crystal	case	method	remark	result
bare (0001) face of ruthenium	bis(cyclopentadienyl)cobalt adsorbed on a full inhibitor layer of acetylacetone (enol) (bound by Hacac → C5H7O2* + ½ H2; 2.5 per nm²), less one molecule per cell,, 1.57 nm² cell, gas at 10 Pa	transition-state theory on rev-vdW-DF2//r²SCAN+rVV10	not checked against measurements; with estimated vibrations	log10(equilibrium coverage) of the molecularly adsorbed species at 250 °C, as a fraction of sites and with reactions neglected -2.8
bare (111) face of copper	reaction [C4H9S]* + HfCp(OMe)3 → OMe* + [C4H9S]Hf(C5H5)(OMe)2 (HfCp(OMe)3 = (cyclopentadienyl)trimethoxohafnium) at a full inhibitor layer of butanethiol (bound by BuSH → C4H9S* + ½ H2; 6.1 per nm²), less one molecule per cell,, 1.48 nm² cell, gas at 10 Pa	transition-state theory on r²SCAN+rVV10	not checked against measurements; from a constrained structure, not a true saddle; with estimated vibrations	log10 of the site-normalised net rate (s⁻¹) at 150 °C, parallel reactions not considered -31.4; log10 of the site-normalised net rate (s⁻¹) at 250 °C, parallel reactions not considered -26.2; log10 of the site-normalised net rate (s⁻¹) at 350 °C, parallel reactions not considered -22.6
amorphous MoO₃ with 4.1 OH/nm² (model of the native oxide on Mo)	reaction O-H* + MoCl5 → O-MoCl4* + HCl at a full inhibitor layer of (dimethylamino)trimethylsilane (bound by SiMe3(NMe2) + H* → SiC3H9* + C2H7N; 2.7 per nm²), 1.46 nm² cell	rev-vdW-DF2//r²SCAN+rVV10	not checked against measurements; a product has no bond to the surface, and might desorb; a surface atom is drawn up, over an unknown barrier; an electron may have moved between the precursor and the surface; its electronic state is in doubt; may be too low, as electrons probably enter the slab's coarsely sampled conduction band; one patch of a glass that a learned potential made	reaction energy including product desorption, relative to the separated reactants -0.75 eV
pristine (100) surface of TiN	reaction Ru(acac)2(CO)2 → C12H13O6Ru* + H* (by C-H scission, with the H going to the surface's N; Ru(acac)2(CO)2 = bis(acetylacetonato)dicarbonylruthenium) at a full inhibitor layer of bis(dimethylamino)dimethylsilane (bound by SiMe2(NMe2)2 → SiC4H12N* + C2H6N*; 1.1 per nm²), 1.78 nm² cell, gas at 10 Pa	transition-state theory on optB88-vdW//r²SCAN+rVV10	not checked against measurements; with estimated vibrations	lg(k/s⁻¹) for the reaction starting from the adsorbed state, 250 °C -2.2
pristine (110) surface of NiAl	reaction MoO2Cl2 → MoOCl2* + O* at a full inhibitor layer of butanethiol (bound by BuSH → C4H9S* + ½ H2; 6.5 per nm²), less one molecule per cell,, 0.92 nm² cell, gas at 10 Pa	transition-state theory on rev-vdW-DF2//r²SCAN+rVV10	not checked against measurements; from a constrained structure, not a true saddle; the adsorbed precursor is ionized, so this holds only at about one per cell; the inhibitors move aside, over an unknown barrier; the rate leaves out the wait in a deeper state, so may be far too fast; the reference layer relaxed to a lower form; the top may be a constrained point on the way into the layer; with estimated vibrations	log10 of the site-normalised net rate (s⁻¹) at 250 °C, parallel reactions not considered -3.8; log10 of the site-normalised net rate (s⁻¹) at 400 °C, parallel reactions not considered -3.0; log10 of the site-normalised net rate (s⁻¹) at 550 °C, parallel reactions not considered -2.5
amorphous HfO₂ with 6.7×10¹⁴ OH/cm²	reaction Hf(NMe2)4 → HfC8H24N4(H)* (in which the surface's O-H bond parts, with what it took from the surface in brackets; Hf(NMe2)4 = tetrakis(dimethylamido)hafnium) at a full inhibitor layer of (3-aminopropyl)triethoxysilane (bound by APTES + H* → SiC7H18NO2* + C2H6O; 1.7 per nm²), less one molecule per cell,, 1.19 nm² cell, gas at 10 Pa	transition-state theory on HSE06-D3(BJ)//r²SCAN+rVV10	not checked against measurements; from a constrained structure, not a true saddle; one patch of a glass that a learned potential made; the product can fall back, so it assumes a further step that takes 1 s; the reference layer relaxed to a lower form; with estimated vibrations	log10 of the site-normalised net rate (s⁻¹) at 150 °C, parallel reactions not considered 4.0; log10 of the site-normalised net rate (s⁻¹) at 250 °C, parallel reactions not considered -0.1; log10 of the site-normalised net rate (s⁻¹) at 350 °C, parallel reactions not considered -3.4
bare (110) face of molybdenum	reaction MoF6 → MoF4* + F* + F* at a full inhibitor layer of butylphosphonic acid (bound by BuPO3H2 → PC4H10O3* + ½ H2; 5.9 per nm²), 1.54 nm² cell, gas at 10 Pa	transition-state theory on rev-vdW-DF2//r²SCAN+rVV10	not checked against measurements; a higher saddle may lie on the way; an inhibitor lifts off the surface, over an unknown barrier; each molecule is taken to wait as the bound ion; from a constrained structure, not a true saddle; includes a rearrangement of the surface; the adsorbed precursor is ionized, so this holds only at about one per cell; the inhibitors move aside, over an unknown barrier; the top may be a constrained point on the way into the layer; with estimated vibrations	activation energy for reaction out of the adsorbed state from the Arrhenius equation at 400 °C 3.42 eV; lg(k/s⁻¹) for the reaction starting from the adsorbed state, 400 °C -13.3; log10 of the forward turnover frequency in s⁻¹ at 400 °C, neglecting the reverse reaction -15.8
Si(100)-(2×1), with one H on each dimer atom, carrying the product of Si-H* + Ru(cymene)(chd) → Si-Ru(cymene)(chd·H)*	H2 adsorbed, 1.18 nm² cell, gas at 10 Pa	transition-state theory on r²SCAN+rVV10	not checked against measurements; the precursor's own reaction is doubtful	log10(equilibrium coverage) of the molecularly adsorbed species at 250 °C, as a fraction of sites and with reactions neglected -7.0
low-cristobalite SiO₂(101) carrying 4.9 single (non-geminal) silanols per nm²	reaction Ru(PhEt)(Et-chd) → Ru(PhEt)* + Et-chd (with further changes of bonds; Ru(PhEt)(Et-chd) = (1-ethyl-1,4-cyclohexadiene)(ethylbenzene)ruthenium), 1.63 nm² cell	r²SCAN+rVV10	other bonds change too	Ru-O distance of the bond formed in the reaction, in the product geometry 1.97 Å
clean β-Mo₂N-type tetragonal W₂N(001)	reaction Hf(NMe2)4 → Hf(NMe2)3* + NMe2* (Hf(NMe2)4 = tetrakis(dimethylamido)hafnium), 1.46 nm² cell, gas at 10 Pa	transition-state theory on r²SCAN+rVV10	this method missed its lab check on sticking probabilities; the saddle may be that of another motion; the slab has a lower form; with estimated vibrations	log10 of the pre-exponential factor for the reaction from the adsorbed state in s⁻¹ at 250 °C 13.4; lg(k/s⁻¹) for the reaction starting from the adsorbed state, 250 °C 8.6
bare NiSi(010), in the setting Pnma, whose b is the shortest axis	MoCl5 adsorbed on a full inhibitor layer of (dimethylamino)trimethylsilane (bound by SiMe3(NMe2) → SiC5H14N* + ½ H2; 0.9 per nm²), 1.13 nm² cell	transition-state theory on optB88-vdW//r²SCAN+rVV10	not checked against measurements; the slab has a lower form; with estimated vibrations	Arrhenius parameter Ea of molecular desorption at 400 °C 3.35 eV; log10 of the rate constant for non-dissociative desorption in s⁻¹ at 250 °C -14.7; log10 of the rate constant for non-dissociative desorption in s⁻¹ at 400 °C -7.5; log10 of the rate constant for non-dissociative desorption in s⁻¹ at 550 °C -3.0
bare (110) face of tungsten	W(CO)6 adsorbed on a full inhibitor layer of aniline (bound by aniline → C6H6N* + ½ H2; 2.7 per nm²), less one molecule per cell,, 1.48 nm² cell	r²SCAN+rVV10	-	shortest distance from the molecule's O to the surface's W 2.24 Å; height of the precursor W atom above the topmost heavy atom of the undisturbed layer 2.9 Å; net Bader charge of the adsorbed molecule -0.30 e